[RPBE//rev-vdW-DF2] reaction Ru(chd)(CO)3* → Ru(cyclo[CH2CHCHCHCHCH])(CO)3* + H* on Ru(10-15) precovered with 11.8 H per nm², 1.69 nm² cell, chd: 1,3-cyclohexadiene (remark: it binds differently on the clean surface): change in transition-state energy from the clean surface, with both energies relative to the gas = 1.80 eV
[r²SCAN+rVV10//rev-vdW-DF2] dissociation of adsorbed HCOOH into adsorbed COOH and H on Rh(211) with 1.7 preadsorbed Cp ligands per nm², 1.78 nm² cell (remark: the same calculation in rev-vdW-DF2 missed its lab check on clean surfaces' barriers; the barrier may be too high, as the path starts above the reactants' lowest state; the layer rearranges into a higher form than its reference, and a lower one may exist; the search may have missed a lower arrangement of the layer; the saddle is mainly another motion than the bond's breaking; the slab's lower magnetic state isn't used; the clean surface's cell may differ in width): change in transition-state energy from the clean surface, with both energies relative to the gas = 0.27 eV
[rev-vdW-DF2] dissociation of adsorbed (CH3)3CNH2 into adsorbed CH3C(CH2)(CH3)NH2 and H on Mo(110) with 2.3 preadsorbed Cp ligands per nm², 1.75 nm² cell (remark: this method missed its lab check on clean surfaces' barriers; the clean surface's cell may differ in width): change in transition-state energy from the clean surface, with both energies relative to the gas = 0.38 eV
[r²SCAN+rVV10//rev-vdW-DF2] reaction TiCpCl3* → TiCl3* + (Cp)* on Si-terminated C54-TiSi2(111) precovered with 17.6 Ti per nm², 1.36 nm² cell (remark: the same calculation in rev-vdW-DF2 missed its lab check on clean surfaces' barriers; may include the slab's own magnetism; DFT didn't follow the whole path; it binds differently on the clean surface): change in transition-state energy from the clean surface, with both energies relative to the gas = -4.43 eV
[rev-vdW-DF2] Si3H8* + Cl* -> SiH3SiH2SiH2* + HCl* on Co/Si-terminated CoSi(100), Cl precoverage 8.5 per nm², 1.17 nm² cell (remark: this method missed its lab check on clean surfaces' barriers; the barrier may be too high, as the path starts above the reactants' lowest state; the surface itself rearranges; the layer rearranges into a higher form than its reference, and a lower one may exist; it binds differently on the clean surface): change in transition-state energy from the clean surface, with both energies relative to the gas = 5.28 eV
[RPBE//rev-vdW-DF2] the reaction N2H4* → 2 NH2* on Ir(111) precovered with 2.5 Me-amd per nm², 1.61 nm² cell, Me-amd: N,N'-dimethylacetamidinate (remark: the clean surface's cell may differ in width): change in transition-state energy from the clean surface, with both energies relative to the gas = 0.82 eV
[rev-vdW-DF2] step SiCl4* → SiCl3* + Cl* on Cp-precovered NiSi(111) (Ni/Si termination, 1.9 Cp nm⁻²), 1.54 nm² cell (remark: this method missed its lab check on clean surfaces' barriers; the saddle is mainly another motion than the bond's breaking; the clean surface's cell may differ in width): change in transition-state energy from the clean surface, with both energies relative to the gas = -0.19 eV
[r²SCAN+rVV10//rev-vdW-DF2] reaction Ru(acac)2(CO)2* → Ru(acac)(CO)2* + acac* on Al-terminated RuAl(100) precovered with 2.5 CH3 per nm², 1.61 nm² cell, acac: acetylacetonate (remark: the same calculation in rev-vdW-DF2 missed its lab check on clean surfaces' barriers; the clean surface was searched harder than the layer; it binds differently on the clean surface): change in transition-state energy from the clean surface, with both energies relative to the gas = -0.10 eV
[rev-vdW-DF2] AlH(CH3)2* → AlH(CH3)* + CH3* on PF3-precovered (3.0 nm⁻²) Al/Rh-terminated RhAl(110), 1.01 nm² cell (remark: this method missed its lab check on clean surfaces' barriers; the layer rearranges into a higher form than its reference, and a lower one may exist; the clean surface's value is doubtful): change in transition-state energy from the clean surface, with both energies relative to the gas = 0.28 eV
[rev-vdW-DF2] reaction Cu(P(CH3)3)(Cp)* → Cu(P(CH3)3)* + (Cp)* on Al-terminated θ-CuAl2(001) precovered with 3.3 (Cp) per nm², 1.83 nm² cell (remark: this method missed its lab check on clean surfaces' barriers; the barrier may be far too high, as the path may not begin at the reactant's lowest pose; the surface itself rearranges; the layer rearranges into a higher form than its reference, and a lower one may exist; the search may have missed a lower arrangement of the layer; it binds differently on the clean surface): change in transition-state energy from the clean surface, with both energies relative to the gas = 1.51 eV
[RPBE//rev-vdW-DF2] reaction AlH3(N(CH3)3)* → AlH2(N(CH3)3)* + H* on Al/Ir-terminated IrAl(110) precovered with 6.8 Cl per nm², 1.02 nm² cell (remark: the saddle has no imaginary mode on a rigid slab): change in transition-state energy from the clean surface, with both energies relative to the gas = 0.80 eV
[optB88-vdW//rev-vdW-DF2] TaF5* → TaF4* + F* on H-precovered, Si-terminated TaSi2(10-12) (13.8 H/nm²), 1.53 nm² cell (remark: the same calculation in rev-vdW-DF2 missed its lab check on clean surfaces' barriers; the layer rearranges into a higher form than its reference, and a lower one may exist; it binds differently on the clean surface): change in transition-state energy from the clean surface, with both energies relative to the gas = 0.56 eV
[RPBE//rev-vdW-DF2] the reaction SiH2Cl2* → SiH2Cl* + Cl* on Si-terminated NbSi2(10-12) precovered with 6.5 Br per nm², 1.53 nm² cell (remark: the surface itself rearranges; the layer rearranges into a higher form than its reference, and a lower one may exist; only an estimate, as no saddle converged; it binds differently on the clean surface): change in transition-state energy from the clean surface, with both energies relative to the gas = 2.04 eV
[rev-vdW-DF2] reaction SiH3CH3* → CH3* + SiH3* on Si-terminated CoSi2(111) precovered with 5.4 CH3 per nm², 1.12 nm² cell (remark: this method missed its lab check on clean surfaces' barriers; the surface itself rearranges; it binds differently on the clean surface): change in transition-state energy from the clean surface, with both energies relative to the gas = 0.05 eV